Computed values

At the DD-RSH-CAM level, interstitial F in 4H-SiC in P63mc (remark: a lower state may be missing; this method missed its lab check) shows a most positive stable charge state of 1 e and a lower end of the stable charge-state range of -1 e.
At the DD-RSH-CAM level, Ti substituting for Mo in 2H-molybdenum diselenide in P6_3/mmc, #194 (remark: a lower state may be missing; this method missed its lab check) shows a most positive stable charge state of 0.00 e.
At the DD-RSH-CAM level, In substituting for Si in zinc-blende GeSi (remark: a further charge may be stable; this method missed its lab check) shows a most positive stable charge state of 0.00 e and a lower end of the stable charge-state range of -1 e.
According to DD-RSH-CAM, Hf on Ga's site in zinc-blende GaAs in F-43m (remark: this method missed its lab check) has a most positive stable charge state of 1 e and a lower end of the stable charge-state range of 0.00 e.
According to r2SCAN+rVV10 with HSE06 band edges, H substituting for S in 1T-hafnium disulfide (remark: a further charge may be stable; this method missed its lab check) has a most positive stable charge state of 1 e and a lower end of the stable charge-state range of 0.00 e.
According to r2SCAN+rVV10 with HSE06 band edges, S substituting for Se in As2Se3 (arsenic triselenide) in C2/m, #12 (on the 4i site with 3 As neighbours at a mean 2.64 Å) (remark: a charge may not be stable; a further charge may be stable; this method missed its lab check) has a most positive stable charge state of 0.00 e and a lower end of the stable charge-state range of -2 e.
According to HSE06, interstitial B in Si2CN4 in Aea2 (remark: a lower state may be missing; a further charge may be stable; this method missed its lab check) has a most positive stable charge state of 3 e.
At the HSE06 level, Cd substituting for Ga in ZnInGaO4 (indium gallium zinc oxide) in R3m, #160 (remark: a further charge may be stable; not checked against measurements) shows a most positive stable charge state of 0.00 e and a lower end of the stable charge-state range of -1 e.
According to HSE06, a Zn interstitial defect in rhombohedral antimony telluride in R-3m, #166 (remark: a further charge may be stable; a lower state may be missing; this method missed its lab check) has a most positive stable charge state of 2 e and a lower end of the stable charge-state range of 0.00 e.
According to HSE06, H substituting for O in argutite (germanium dioxide) (remark: a further charge may be stable; this method missed its lab check) has a most positive stable charge state of 1 e and a lower end of the stable charge-state range of 0.00 e.
According to HSE06, As substituting for Zn in ZnSe (zinc selenide) (remark: a charge may not be stable) has a most positive stable charge state of 2 e.
According to HSE06, a N interstitial defect in InSb (indium antimonide) (remark: a lower state may be missing; this method missed its lab check) has a most positive stable charge state of 1 e and a lower end of the stable charge-state range of 0.00 e.
According to DD-RSH-CAM, Ta substituting for Ga in α-gallium oxide in R-3c, #167 (remark: a further charge may be stable) has a most positive stable charge state of 2 e and a lower end of the stable charge-state range of 0.00 e.
At the r2SCAN with HSE06 band edges level, H substituting for O in bixbyite indium oxide (remark: a further charge may be stable; this method missed its lab check) shows a most positive stable charge state of 1 e and a lower end of the stable charge-state range of 0.00 e.
At the HSE06 level, interstitial C in GeSi3 in P-4m2 (an ordered alloy) (remark: a lower state may be missing; this method missed its lab check) shows a most positive stable charge state of 1 e.
According to r2SCAN+rVV10 with HSE06 band edges, Fe on Mo's site in 2H-MoS2 in P63/mmc (remark: a further charge may be stable; this method missed its lab check) has a most positive stable charge state of 1 e.
At the DD-RSH-CAM level, Ga substituting for W in 2H-tungsten diselenide in P6_3/mmc, #194 (remark: this method missed its lab check) shows a most positive stable charge state of 0.00 e and a lower end of the stable charge-state range of -2 e.
At the DD-RSH-CAM level, a Ni interstitial defect in wurtzite beryllium oxide (remark: a lower state may be missing; a further charge may be stable; the carriers may be the host's own; a charge may not be stable; this method missed its lab check) shows a most positive stable charge state of 3 e.
At the r2SCAN with HSE06 band edges level, Ba substituting for Si in sinoite (disilicon dinitride oxide) (remark: a further charge may be stable) shows a most positive stable charge state of 0.00 e and a lower end of the stable charge-state range of -2 e.
According to HSE06, Zn substituting for Ta in B-tantalum pentoxide in C2/c, #15 (remark: the carriers may be the host's own; a charge may not be stable) has a most positive stable charge state of 3 e.
According to r2SCAN+rVV10 with HSE06 band edges, interstitial Fe in zinc-blende InAs in F-43m (remark: a lower state may be missing; a further charge may be stable; this method missed its lab check) has a most positive stable charge state of 2 e and a lower end of the stable charge-state range of 0.00 e.
According to DD-RSH-CAM, Mg on Al's site in α-Al2O3 in R-3c (remark: a lower state may be missing; a further charge may be stable; this method missed its lab check) has a most positive stable charge state of 3 e and a lower end of the stable charge-state range of -1 e.
According to r2SCAN with HSE06 band edges, Bi substituting for Hf in HfZrO4 (HZO) in P-1, #2 (an ordered alloy) (remark: a further charge may be stable; this method missed its lab check) has a most positive stable charge state of 1 e and a lower end of the stable charge-state range of -1 e.
At the HSE06 level, Cu substituting for Sn in rutile tin dioxide (remark: this method missed its lab check) shows a most positive stable charge state of 1 e and a lower end of the stable charge-state range of -2 e.
At the DD-RSH-CAM level, W substituting for Ga in GaP (gallium phosphide) shows a most positive stable charge state of 1 e and a lower end of the stable charge-state range of -1 e.
According to HSE06, S on Sb's site in zinc-blende GaSb in F-43m (remark: this method missed its lab check) has a most positive stable charge state of 1 e and a lower end of the stable charge-state range of 0.00 e.
According to r2SCAN with HSE06 band edges, W substituting for Ti in rutile titanium dioxide in P4_2/mnm, #136 (remark: a further charge may be stable) has a most positive stable charge state of 2 e and a lower end of the stable charge-state range of 0.00 e.
According to DD-RSH-CAM, H on O's site in ZrO2 in Pca21 (on the 4a site with 3 Zr + 1 O neighbours at a mean 2.23 Å) (remark: the carriers may be the host's own; a further charge may be stable; this method missed its lab check) has a most positive stable charge state of 1 e and a lower end of the stable charge-state range of -1 e.
According to DD-RSH-CAM, Cd substituting for Ga in CuAu-ordered GaAlAs2 (an ordered alloy) (remark: this method missed its lab check) has a most positive stable charge state of 0.00 e and a lower end of the stable charge-state range of -1 e.
At the HSE06 level, Cu on Hf's site in monoclinic HfO2 in P21/c (remark: the carriers may be the host's own; a charge may not be stable; this method missed its lab check) shows a most positive stable charge state of 3 e.
At the r2SCAN+rVV10 with HSE06 band edges level, Si on P's site in In4AsP3 in P-43m (an ordered alloy) (remark: this method missed its lab check) shows a most positive stable charge state of 0.00 e and a lower end of the stable charge-state range of -1 e.
At the HSE06 level, Si substituting for O in alpha-tin monoxide in P4/nmm, #129 (remark: a further charge may be stable; a charge may not be stable; this method missed its lab check) shows a most positive stable charge state of 0.00 e and a lower end of the stable charge-state range of -2 e.